Calculated properties

Compound & Space group & Case & Functional & Remark & Result \\
\hline
Li₂Mg₂BiAs & P4̄m2, tetragonal & In_{Mg}, 1/8 substitution & HSE06 hybrid DFT & doubtful: it includes the strain energy of another functional's geometry & substitution energy 1.61 eV \\
Ba₃Ca & P4/mmm, tetragonal & (110) face, d_slab = 10.1 Å & HSE06 hybrid DFT & - & density of states within about 0.2 eV of the Fermi level 1.177 states/eV per atom \\
Ni₄Cu₃Al₇ & Amm2, orthorhombic & Zn_{Ni} (site 3 of 4), dopant: Zn, 12.5% & DFT (PBEsol) & - & density of states within about 0.4 eV of the Fermi level 0.288 states/eV per atom \\
In₄P₃As & Pmm2, orthorhombic & Se_{As}, 1/4 substitution & r2SCAN meta-GGA & - & substitution energy 0.39 eV \\